## Co₂O(SO₄) (space group #141)
r²SCAN+U+rVV10 results
density: 4.25 g cm⁻³
signed distance to the hull of all other phases (positive above): 54 meV/atom

## KTaMoO₆ (space group #146)
r2SCAN results
r2SCAN high-frequency relative permittivity: 3.44

## CaZrTeO6 (space group Pna21)
r2SCAN results
density: 5.13 g cm⁻³
signed distance to the hull of all other phases (positive above): -6 meV/atom
energy of cohesion: 5.57 eV per atom

## MgCdS₂ (space group #156)
r²SCAN+rVV10 results
ΔH_f: -1.21 eV per atom

## GdCoB₂ (space group #62)
r2SCAN results
magnetic moment: 0.00 μB per atom

## CoReO₄ (space group #65)
r²SCAN+U results
density: 7.99 g cm⁻³
signed distance to the hull of all other phases (positive above): 2 meV/atom

## half-Heusler ThPtSn
r²SCAN+rVV10 results
magnetic moment: 0.00 μB per atom

## CdCoO₃ (space group #62)
r2SCAN results
remark: the magnetic order is undecided
maximum local moment m_max: 0.87 μB
magnetisation μ_0M: 0.00 T
E(lowest non-FM order) − E(FM): -2 meV per magnetic atom